{"formula": "free-standing (001) slab of polar orthorhombic (Pca21) HfO₂ with 6 cation layers", "case": "polar axis c, with 2 × (OH⁻ added on the positive face and H⁺ added on the negative face) per 26 Å² cell, faces named by its polarization as cut", "xc": "r²SCAN+rVV10", "remark": "not checked against measurements; the film left that phase as it relaxed, and what it became depends on the search", "excess stress per face along the cell's 5.01 Å edge (positive if tensile) [N/m]": -0.59, "excess stress per face perpendicular to the cell's 5.01 Å edge (positive if tensile) [N/m]": 1.57, "magnitude of the shear excess stress per face along the cell's 5.01 Å edge [N/m]": 1.06}
{"formula": "underdense amorphous InGaZnO₄ of density 5.53 g/cm³", "case": "O atom (neighbours Ga at 1.83 Å (which has 5 O), Zn at 1.90 Å (4 O), Zn at 1.91 Å (4 O)), quenched structure 7, no defects", "xc": "r²SCAN ΔSCF", "remark": "not checked against measurements; a learned potential made the glass", "core-level O 1s binding-energy shift (relative to its element's mean in the defect-free film) [eV]": -0.26}